First-principles data

According to DFT (r2SCAN), Sr5CuF12 in Cmm2 has a net moment of 0.00 μB/atom.

At the DFT (r2SCAN) level, V3(BO3)2 in Pnnm, #58 shows a net moment of 0.00 μB/atom.

According to r²SCAN+rVV10, HfPtGe in Pnma, #62 has a net moment of 0.00 μB/atom.

At the DFT (r2SCAN) level, Ca6NiCd2 in Immm shows a net moment of 0.01 μB/atom.

According to DFT (r2SCAN), Mn2Co3As in P-3m1, #164 has a net moment of 1.67 μB/atom.

According to r²SCAN+rVV10, TlCr3O8 in C2/m, #12 has a net moment of 0.00 μB/atom.

According to DFT (r2SCAN), SrLa2Ru in Pnma, #62 has a net moment of 0.00 μB/atom.

According to DFT (r2SCAN), CsCl-type GdCd in Pm-3m has a net moment of 3.93 μB/atom.

According to r²SCAN+U, Rb2KFeF5 in Pccn, #56 (remark: the magnetic order is undecided) has a net moment of 0.44 μB/atom.

At the r²SCAN+rVV10 level, RbSnSb in P63mc shows a net moment of 0.00 μB/atom.

At the DFT (r2SCAN) level, Hg3CdTe4 in P-43m, #215 shows a net moment of 0.00 μB/atom.

At the DFT (r2SCAN) level, HfNiSi in P-62m, #189 shows a net moment of 0.00 μB/atom.

At the DFT (r2SCAN) level, CaLaIr3Al in P-6m2, #187 shows a net moment of 0.00 μB/atom.

At the DFT (r2SCAN) level, CsNi2As2 in I4/mmm, #139 shows a net moment of 0.00 μB/atom.

At the DFT (PBE) level, CsICl4 in I4/mcm, #140 shows a net moment of 0.00 μB/atom.

According to r²SCAN+rVV10, Ni7Te3 in I4/mmm, #139 (remark: the magnetic order is undecided) has a net moment of 0.24 μB/atom.

At the DFT (r2SCAN) level, SrAl2Ge2 in P-3m1 shows a net moment of 0.00 μB/atom.

At the DFT (r2SCAN) level, PdCrO4 in Pmn2_1, #31 shows a net moment of 0.00 μB/atom.

At the DFT (PBE) level, lithium indium oxide in I-42d, #122 shows a net moment of 0.00 μB/atom.

At the r²SCAN+U level, Fe2ClF5 in I4_1md, #109 shows a net moment of 0.00 μB/atom.

According to DFT (PBE), lead(II) sulfide in Pm, #6 has a net moment of 0.00 μB/atom.

At the DFT (PBE) level, t-selenium shows a net moment of 0.00 μB/atom.

According to DFT (PBE), Hf2Ni in Fddd has a net moment of 0.00 μB/atom.

According to DFT (r2SCAN), NaFeN in P4/nmm, #129 has a net moment of 0.00 μB/atom.

At the r²SCAN+U level, Li2FeCrO4 in C2/m, #12 shows a net moment of 0.25 μB/atom.

According to DFT (r2SCAN), Tm5Al3 in I4/mcm (remark: 4f moments left out) has a net moment of 0.00 μB/atom.

According to DFT (r2SCAN), europium orthoniobate in P2/c, #13 (remark: the magnetic order is undecided) has a net moment of 0.00 μB/atom.

According to r²SCAN+rVV10, RbScTiO4 in R-3, #148 has a net moment of 0.00 μB/atom.

According to DFT (r2SCAN), NaTlMnI4 in I-4 has a net moment of 0.00 μB/atom.

According to DFT (r2SCAN), VO2F in Cc has a net moment of 0.00 μB/atom.

According to r²SCAN+rVV10, NaLaS2 in P63mc has a net moment of 0.00 μB/atom.

At the r²SCAN+rVV10 level, NaFeF3 in Cmcm shows a net moment of 0.00 μB/atom.